Computed values

According to HSE06 band edges on the r2SCAN+rVV10 line-up, the IrO2/AlN/IrO2 stack in short circuit ((0001)-oriented wurtzite film, O-terminated (100) electrodes) (single-domain film, 8 cation layers, strained rutile IrO2 contacts lattice-matched to the film) (remark: this method missed its lab check; an electrode reconstructed; an interface reacted) has an E_C − E_F at the interface that the polarisation points away from of 3.68 eV, an E_C − E_F at the interface that the polarisation points towards of 3.39 eV, a φ_Bp at the interface where P points from the electrode into the film of 1.98 eV and a p-type Schottky barrier with polarisation pointing towards the interface of 2.28 eV.

According to r2SCAN+rVV10, the CoAl/AlN/CoAl stack in short circuit ((0001)-oriented wurtzite film, Al-terminated (001) electrodes) (8-cation-plane slab, CoAl in the CsCl structure epitaxially strained to the slab, atomically abrupt contacts, no domain walls) (remark: the same calculation in HSE06 missed its lab check) has an E_C − E_F at the interface that the polarisation points away from of 1.74 eV, an E_C − E_F at the interface that the polarisation points towards of 2.91 eV, a φ_Bp at the interface where P points from the electrode into the film of 3.21 eV and a p-type Schottky barrier with polarisation pointing towards the interface of 2.04 eV.